Computed values

6H-zinc(II) selenide, ε_[1-100] = -1.5%, uniaxial by r2SCAN => hole effective mass (harmonic mean over directions) 0.320 m0 [experiment: unstrained ZnSe (F-43m): hole mass 0.6 m_e (density-of-states)]
fluorite TiO2 in Fm-3m by PBE+U => hole effective mass (harmonic mean over directions) 0.603 m0 [experiment: TiO2 (anatase, I41/amd): hole mass 0.8 m_e (298 K)]
MoSeTe in R3m by PBE+D3(BJ) => hole effective mass (harmonic mean over directions) 1.061 m0, shear modulus (VRH average) 37.34 GPa, isotropic Young's modulus in the Voigt–Reuss–Hill (VRH) scheme 90.91 GPa, C11 158.7 GPa, C12 37.03 GPa
lead titanium tin oxide Pb₃Ti₂SnO₉ in Cm, monoclinic by PBE => hole effective mass (harmonic mean over directions) 0.674 m0